TlYbS$_2$ (space group R-3m, #166), at 300 K; DFT-r2SCAN; κ$_{ph}$ ∥ a 2.2 W/(m·K); lattice contribution to the b-axis thermal conductivity 2.2 W/(m·K); lattice part of the thermal conductivity along c 0.97 W/(m·K)
Nb6AlTe (space group Pm-3); DFT-r2SCAN; frequency-pressure slope of the highest phonon mode 3.0 cm-1/GPa; mode Grüneisen parameter γ(ω$_{max}$) 1.83; minimum Grüneisen coefficient of vibrational modes with wavenumbers of at least 50 cm-1 1.5; bulk modulus 172 GPa
Ga$_2$Te$_2$S (space group Cc, #9), at 600 K; r2SCAN+rVV10; lattice thermal conductivity along the a axis within a single 100 nm grain 1.2 W/(m·K); phonon thermal conductivity in the b direction inside one 100 nm grain 1.2 W/(m·K); lattice contribution to the thermal conductivity along c within one grain of size 100 nm 1.6 W/(m·K)
KNdPdO$_3$ (space group C2/m, #12), at 300 K; DFT-r2SCAN; median heat-carrier MFP 35 nm; median group speed of heat-conducting phonon modes 3.0 km s⁻¹; τ$_{median}$ of heat-conducting phonons 11 ps
Lu$_5$Y$_{11}$O$_{24}$ (space group P1, #1); DFT-r2SCAN (remark: signs depend on the cell's orientation); linear electro-optic coefficient r$_{31}$ -0.13 pm/V; linear electro-optic coefficient r$_{21}$ -0.09 pm/V; linear electro-optic coefficient r$_{32}$ -0.07 pm/V; linear electro-optic coefficient r$_{62}$ -0.06 pm/V; linear electro-optic coefficient r$_{53}$ -0.04 pm/V; linear electro-optic coefficient r$_{22}$ 0.04 pm/V
GaSiAsS (space group P3m1); r2SCAN+rVV10 (remark: without LO-TO splitting); highest optical phonon frequency at Γ 459 cm⁻¹
Pb2ZrTiO6 (space group Cm), holes; HSE06 + SOC; highest power factor normalised by the relaxation time at 300 K 11 ×10¹⁰ W/(m K² s); highest power factor normalised by the relaxation time at 600 K 33 ×10¹⁰ W/(m K² s); highest power factor normalised by the relaxation time at 900 K 54 ×10¹⁰ W/(m K² s)
SrInAs (space group Pnma, #62), holes; r2SCAN + SOC (remark: The undoped crystal's own electrons and holes change the coefficient by 10 μV/K or more up to 10²⁰ per cm³ at 300 K, up to 10²⁰ at 600 K and up to 10²⁰ at 900 K, and the second set's often at heavier doping and lower temperature too. Those values, of which some even have their sign reversed, hang on the overlap, and on giving electrons and holes the same relaxation time. r2SCAN can close a real gap. HSE06 gives these bands no gap); Seebeck coefficient α for a doping density of 1e+18/cm³ at 900 K -2 uV/K; Seebeck coefficient α for a doping density of 1e+19/cm³ at 900 K -2 uV/K; Seebeck coefficient α for a doping density of 1e+20/cm³ at 900 K 7 uV/K; Seebeck coefficient α for a doping density of 1e+21/cm³ at 900 K 35 uV/K